First-principles data

According to DFT-r2SCAN, a monoclinic NiScEr(001) slab in Pm (different surface termination, without spin polarization) has an E_surf of 1.24 J/m2.
According to DFT-r2SCAN, a tetragonal Ru2TaZr(111) slab in P4/mmm has an E_surf of 1.97 J/m2.
At the DFT-r2SCAN level, a cubic Ga8SbAs7(331) slab in F-43m (remark: may be polar) shows an E_surf of 0.85 J/m2.
At the DFT-r2SCAN level, a tetragonal TiSrO3(310) slab shows an E_surf of 1.23 J/m2.
According to DFT-r2SCAN, a tetragonal AlCuO2(100) slab in P41212 has an E_surf of 1.02 J/m2.
According to DFT-r2SCAN, a triclinic CrIn14Ge6S28(100) slab in P-1 has an E_surf of 0.30 J/m2.
At the DFT-r2SCAN level, a monoclinic Pt3GeO8(20-1) slab in C2/m shows an E_surf of 1.63 J/m2.
At the DFT-r2SCAN level, a hexagonal MnAs(10-11) slab in P63/mmc shows an E_surf of 0.86 J/m2.
According to r²SCAN+D4, a rhombohedral La4SeSI4(0001) slab in R-3m has an E_surf of 0.08 J/m2.
At the DFT-r2SCAN level, a monoclinic AlNaSe2(001) slab in Cc shows an E_surf of 0.27 J/m2.
At the DFT-r2SCAN level, the (010) surface of SrCaSiO4 in Pnma shows an E_surf of 1.08 J/m2.
At the DFT-r2SCAN level, a trigonal Gd3O4(01-13) slab in P-3m1 shows an E_surf of 0.89 J/m2.
At the DFT-r2SCAN level, a brownmillerite Al2Ca2O5(110) slab (remark: may be polar) shows an E_surf of 2.32 J/m2.
According to r²SCAN+rVV10, a triclinic MoSi7Se8S7Cl(100) slab in P1 has an E_surf of 0.11 J/m2.
At the r²SCAN+rVV10 level, a monoclinic SnCdAg2Te3S(11-1) slab in Cm shows an E_surf of 0.44 J/m2.
According to DFT-r2SCAN, the (110) surface of LaAcCoAlO6 in F-43m (no spin) has an E_surf of 1.66 J/m2.
At the DFT-r2SCAN level, a triclinic Ta15AuCa8O48(-111) slab in P1 (remark: may be polar) shows an E_surf of 1.14 J/m2.
At the r²SCAN+rVV10 level, a tetragonal NbCs2I4F2(103) slab in I4/mmm shows an E_surf of 0.20 J/m2.
According to DFT-r2SCAN, an orthorhombic Hf2GeSi3(104) slab in Amm2 has an E_surf of 1.47 J/m2.
At the DFT-r2SCAN level, a hexagonal CaB2O4(0001) slab in P63 shows an E_surf of 1.16 J/m2.
At the r²SCAN+rVV10 level, the (010) surface of InSe3 in P1 shows an E_surf of 0.16 J/m2.
According to DFT-r2SCAN, a cubic Mn5As4(100) slab in P-43m has an E_surf of 0.62 J/m2.
At the DFT-r2SCAN level, an o-Fe3B(111) slab shows an E_surf of 2.63 J/m2.
At the DFT-r2SCAN level, a trigonal CuSe(0001) slab in P-3m1 shows an E_surf of 0.20 J/m2.